Calculated properties

[RPBE//rev-vdW-DF2] reaction TaI5* + AlI3* → AlI4* + TaI4* on the Al-terminated Al3Ta(110) surface (remark: this method puts whole depositions too far uphill; a bond is so stretched that an adsorbate may be little more than its pieces): Δ_rE for separately adsorbed species = -0.39 eV
[r2SCAN+rVV10//rev-vdW-DF2] the reaction Co(CH2CHCH)* → Co* + CH2CHCH* on Co/Si-terminated CoSi(100) (remark: this method puts whole depositions too far uphill; the energy of spin polarization is rev-vdW-DF2's; the slab's lower magnetic state isn't used): Δ_rE for separately adsorbed species = 0.68 eV
[optB88-vdW//rev-vdW-DF2] CH3OH* dissociation to CH3O* + H* on Si-terminated IrSi(011) (cell axes ordered b < a < c) (remark: not checked against measurements): Δ_rE for separately adsorbed species = -0.79 eV
[r2SCAN+rVV10//rev-vdW-DF2] the reaction Si2H6* + Cl* → SiH3SiH2* + HCl* on Mo/Si-terminated tetragonal MoSi2(110) (remark: not checked against measurements; an adsorbate has partly split): Δ_rE for separately adsorbed species = 0.83 eV
[rev-vdW-DF2//r2SCAN+rVV10] clean TiN(100) surface, reaction [C4H9O3P]H* + MoCl5 → [C4H9O3P]MoCl4* + HCl at a full inhibitor layer of butylphosphonic acid (bound by BuPO3H2 → PC4H10O3* + ½ H2; 5.6 per nm²), less one molecule per cell,, A = 1.78 nm² per cell (remark: not checked against measurements; other bonds change too): energy change of reaction from isolated reactants to adsorbed products = -0.02 eV
[rev-vdW-DF2//r2SCAN+rVV10] amorphous Si3N4 with 4.3 NH2 and 4.3 NH per nm², carrying the product of Ru(tmm)(CO)3 → Ru(tmm)(CO)2* + CO, reaction Ru(tmm)(CO)2* + H2 → Ru(tmm)(CO)(H2)* + CO, A = 1.16 nm² per cell (remark: not checked against measurements; its edge-sharing tetrahedra may be unusually reactive; one patch of a glass that a learned potential made; the slab has a lower form): energy change of reaction from isolated reactants to adsorbed products = 1.24 eV, reaction energy from the separated reactants to the separated products = 1.42 eV, by-product desorption energy = 0.18 eV
[rev-vdW-DF2//r2SCAN+rVV10] methylated a-SiO2 slab modeling SiOCH, bearing 2.8 Si-CH3 groups and 1.4 OH groups per nm², reaction iPrOH → OiPr* + H* (by O-H scission, opening one of the surface's Si-O bonds; iPrOH = isopropanol), A = 1.45 nm² per cell (remark: not checked against measurements; one patch of a glass that a learned potential made; the slab may have a lower form): energy change of reaction from isolated reactants to adsorbed products = -0.10 eV
[optB88-vdW//rev-vdW-DF2] bond scission of adsorbed CCHCHC that gives CCHCC* and H* on molybdenum (110) (remark: not checked against measurements): Δ_rE for separately adsorbed species = 0.05 eV
[RPBE//rev-vdW-DF2] CCCCC(ads) → CCCC(ads) + C(ads) on Rh(211) (remark: not checked against measurements): Δ_rE for separately adsorbed species = -0.94 eV
[optB88-vdW//rev-vdW-DF2] bond scission of adsorbed CH3CH2I that gives CH2CH2I* and H* on iridium (111) (remark: not checked against measurements): Δ_rE for separately adsorbed species = -0.14 eV
[HSE06-D3(BJ)//r2SCAN+rVV10] pristine GaN(10-10), etch step *GaCl + HCl(g) → *GaCl-Cl + H (on 1 N) (HCl splitting its H-Cl bond; once the site has reacted with 1 HCl), simulation cell of 0.99 nm² (remark: not checked against measurements; other bonds change too): relative energy of the product (separated reactants = 0) = -2.66 eV
[r2SCAN+rVV10] amorphous HfO2 with 6.7 OH/nm², reaction [C4H10N]* + Hf(NMe2)4 → NMe2* + [C4H10N]Hf(NMe2)3 (Hf(NMe2)4 = tetrakis(dimethylamido)hafnium) at a full inhibitor layer of butylamine (bound by BuNH2 + OH* → C4H10N* + H2O; 4.2 per nm²), less one molecule per cell,, A = 1.19 nm² per cell (remark: not checked against measurements; in the adsorbed product the ligand only bridges to the surface; one patch of a glass that a learned potential made): energy change of reaction from isolated reactants to adsorbed products = -0.61 eV
[rev-vdW-DF2//r2SCAN+rVV10] Cu(100) at a terrace loading of 3.9 Cl/nm², etch step *CuCl + *Cl → CuCl2(g) (the Cu is an adatom, and takes Cl from the terrace), surface area of 1.01 nm² per cell (remark: not checked against measurements; its electronic state is in doubt; the open-shell product is less sure): ΔE to the separated products = 3.16 eV, E_des of the gaseous product = 3.29 eV
[RPBE//rev-vdW-DF2] NH2(a) → NH(a) + H(a) on the Si-terminated (110) face of Mo3Si (remark: not checked against measurements): Δ_rE for separately adsorbed species = 0.57 eV
[RPBE//rev-vdW-DF2] decomposition of CH2NC* to CHNC* and H* on the Sc/Si-terminated (010) surface of ScSi indexed with c < a < b (remark: not checked against measurements; the program warned about an electronic state): Δ_rE for separately adsorbed species = 0.24 eV
[RPBE//rev-vdW-DF2] bond scission of adsorbed CF3 that gives CF2* and F* on ruthenium (0001) (remark: not checked against measurements): Δ_rE for separately adsorbed species = -0.40 eV
[RPBE//rev-vdW-DF2] reaction Ta(CH3)3Cl2* + SiCl3* → Ta(CH3)3Cl* + SiCl4* on the Si-terminated TaSi2(10-12) surface (remark: this method puts whole depositions too far uphill): Δ_rE for separately adsorbed species = -0.03 eV
[r2SCAN+rVV10//rev-vdW-DF2] the reaction cyclo[C(CHCH3)CHCHCHCH]* → cyclo[C(CHCH2)CHCHCHCH]* + H* on Ni-terminated δ-Ni2Si(100) (axes b < a < c) (remark: not checked against measurements): Δ_rE for separately adsorbed species = 0.15 eV
[optB88-vdW//rev-vdW-DF2] the reaction CH2CH* → CH2* + CH* on Al-terminated Al3Ti(110) (remark: not checked against measurements): Δ_rE for separately adsorbed species = -0.18 eV
[r2SCAN+rVV10] carbon-doped oxide (SiCOH) with two CH3 for every three Si (amorphous Si27C18O45H54 model), reaction Si-CH3 + HF → Si-F + CH4 of one molecule with one Si-CH3 bond, average of 3 typical bonds (remark: this method missed its lab check on reaction energies; the glass is a bond-switching model): reaction energy ΔE (from the isolated molecule and bare glass, byproduct released as gas, negative if favorable) = -1.55 eV
[r2SCAN+rVV10//rev-vdW-DF2] reaction Al(C2H5)2(Cp)* → Al(C2H5)(Cp)* + C2H5* on Al-terminated RuAl(100) (remark: this method puts whole depositions too far uphill): Δ_rE for separately adsorbed species = 0.14 eV
[optB88-vdW//rev-vdW-DF2] COH* dissociation to CO* + H* over ε-TaN(10-11) with N termination (remark: not checked against measurements): Δ_rE for separately adsorbed species = -1.11 eV
[RPBE//rev-vdW-DF2] surface dissociation step Hf(NH)Br2* + * → HfNBr2* + H* on Hf/N-terminated HfN(100) (remark: this method puts whole depositions too far uphill; the program warned about an electronic state): Δ_rE for separately adsorbed species = -0.08 eV
[rev-vdW-DF2 on r2SCAN+rVV10 geometries] silicon-rich hydrogenated amorphous silicon nitride (SiN:H) with 13% H (modelled as Si52N56H16), reaction Si-N + H2O → Si-OH + H-N of one molecule with one Si-N bond, lowest found in a search over such bonds (remark: the same calculation in r2SCAN+rVV10 missed its lab check on reaction energies; the glass is a bond-switching model; includes a lasting rearrangement of the glass): energy of the product minus that of the free molecule plus the empty glass = -1.08 eV
[rev-vdW-DF2] SiN(CH3)2(ads) + H(ads) → HN(CH3)2(ads) + Si(ads) on Si-terminated NiSi2(111) (remark: not checked against measurements): Δ_rE for separately adsorbed species = 0.03 eV
[HSE06-D3(BJ)//r2SCAN+rVV10] amorphous Ta2O5 with 4.7 OH/nm², reaction MoCl5 → MoCl4* + Cl* at a full inhibitor layer of acetylacetone (enol) (bound by Hacac + OH* → C5H7O2* + H2O; 3.1 per nm²), less one molecule per cell,, A = 1.27 nm² per cell (remark: not checked against measurements; a product has no bond to the surface, and might desorb; one patch of a glass that a learned potential made; other bonds change too; the reference layer relaxed to a lower form; the slab has a lower form): energy change of reaction from isolated reactants to adsorbed products = -2.39 eV
[rev-vdW-DF2 on r2SCAN+rVV10 geometries] borosilicate glass (Si30B8O72 model, Si:B = 15:4), reaction B-O + HF → B-F + H-O of one molecule with one B-O bond, for one 1.37 Å B–O bond chosen for a low-energy transition state, attacked B bonded to 3 O, leaving O bonded to 1 B and 1 Si with a bond angle of 125° (remark: the same calculation in r2SCAN+rVV10 missed its lab check on reaction energies; the glass is a bond-switching model; the attacked bond doesn't fully break): energy of the product minus that of the free molecule plus the empty glass = -0.37 eV
[HSE06-D3(BJ)//r2SCAN+rVV10] clean Si0.5Ge0.5(001)-2×1, strained to the lattice of Si (−2.0%), reaction B (adatom) + Si (top layer) → B (top layer) + Si (adatom) (an adatom's exchange into the top layer), 2.36 nm² cell (remark: not checked against measurements; its electronic state is in doubt; one random arrangement of the alloy): Δ_rE = -0.39 eV, ΔE_rxn, product at the best site found = -0.67 eV
[r2SCAN on r2SCAN+rVV10 geometries] hydrogenated amorphous silicon carbide (SiC:H) with 42% H (modelled as Si40C44H60), reaction Si-C + H2O → Si-OH + H-C of one molecule with one Si-C bond, at one 1.86 Å bond picked as typical, with the attacked Si bonded to 1 H and 3 C, and the leaving C to 4 Si at angles of 95°, 104° and 109° to the bond (remark: the same calculation in r2SCAN+rVV10 missed its lab check on reaction energies; the glass is a bond-switching model): energy of the product minus that of the free molecule plus the empty glass = 0.75 eV
[HSE06-D3(BJ)//r2SCAN+rVV10] otherwise clean Si(001)-2×1 at ε∥ = +1.5%, reaction BH2* → BH* + H* (decomposition of an adsorbed fragment; the group's H moves to a surface Si atom that is three or more bonds from its site, and its B atom bonds to a surface Si atom that is two bonds from its site) at the two atoms of one dimer (Si-BH2 and Si-H), A = 2.44 nm² per surface cell (remark: not checked against measurements; a bare dimer is flat rather than buckled in some state; on this stretched face a flat dimer may be lower; the surface rearranged as it relaxed): ΔE_rxn, product at the best site found = -0.78 eV
[RPBE//rev-vdW-DF2] the reaction CH3C(C)O* → CH3CC* + O* on Ru/Si-terminated CsCl-type RuSi(110) (remark: not checked against measurements): Δ_rE for separately adsorbed species = 0.18 eV
[optB88-vdW//rev-vdW-DF2] surface reaction CH3C(CH)CH3(ads) → CH3C(C)CH3(ads) + H(ads) on the Mo/N-terminated (001) plane of β-Mo2N (remark: not checked against measurements): Δ_rE for separately adsorbed species = -0.41 eV